At the PBEsol on r2SCAN+rVV10 geometries level, Y-doped, O-deficient anatase TiO2 (2 Y_Ti + 1 V_O in 16 f.u.) (most stable arrangement identified, P1 cell fully relaxed at 0 GPa, ideal anatase axis convention with a ≤ b) (remark: not checked against measurements; the anatase cell is probably only metastable) shows a mean Born effective charge of Y along a of 4.29 e, a mean Born effective charge of Y along b of 3.89 e, a mean Born effective charge of Y along c of 4.40 e, a mean Born effective charge of Ti along a of 6.22 e, a mean Born effective charge of Ti along b of 5.84 e and a mean Born effective charge of Ti along c of 5.35 e.
At the PBEsol on r2SCAN+rVV10 geometries level, perovskite SrTiO3 with 2 Sr replaced by Y and 2 Ti by Al in a supercell of 8 formula units (one SQS supercell relaxed to zero stress, P1 symmetry, pseudocubic a ≤ b ≤ c) (remark: not checked against measurements) shows a mean Born effective charge of Y along a of 3.86 e, a mean Born effective charge of Y along b of 4.03 e, a mean Born effective charge of Y along c of 3.88 e, a mean Born effective charge of Sr along a of 2.59 e, a mean Born effective charge of Sr along b of 2.55 e and a mean Born effective charge of Sr along c of 2.61 e.
At the PBEsol on r2SCAN+rVV10 geometries level, perovskite SrTiO3 with 1 Ti replaced by Y and 1 O by F in a supercell of 8 formula units (most stable configuration found, fully relaxed, P1 symmetry, pseudocubic a ≤ b ≤ c) (remark: not checked against measurements) shows a mean Born effective charge of Y along a of 4.98 e, a mean Born effective charge of Y along b of 5.00 e, a mean Born effective charge of Y along c of 3.91 e, a mean Born effective charge of O along a of -2.96 e, a mean Born effective charge of O along b of -2.92 e and a mean Born effective charge of O along c of -2.73 e.
At the PBEsol on r2SCAN+rVV10 geometries level, perovskite BaTiO3 with 1 Ti replaced by Y and 1 O by F in a supercell of 8 formula units (most stable configuration found, fully relaxed, P1 symmetry, pseudocubic a ≤ b ≤ c) (remark: not checked against measurements) shows a mean Born effective charge of Y along a of 4.86 e, a mean Born effective charge of Y along b of 5.00 e, a mean Born effective charge of Y along c of 4.95 e, a mean Born effective charge of O along a of -2.88 e, a mean Born effective charge of O along b of -2.83 e and a mean Born effective charge of O along c of -2.73 e.